Simulation summary

r2SCAN+rVV10 gives V adatom on free-standing O-doped 1H-MoSe2 monolayer (one upper-face Se replaced by O) (at the site where it settles coming from above, 81 atoms per repeat unit of the sheet) an E_HOMO vs. vacuum level on the side with the atom of -4.22 eV and an E_LUMO vs. vacuum level on the side with the atom of -3.94 eV. CCSD(T)//ωB97X-D3(BJ) predicts that the gas-phase dissociative ionization e⁻ + GaF3(SMe2) → GaF3 + Me2S⁺ + 2 e⁻ (remark: not checked against measurements) has a thermochemical reaction threshold ΔE(0 K) of 9.97 eV.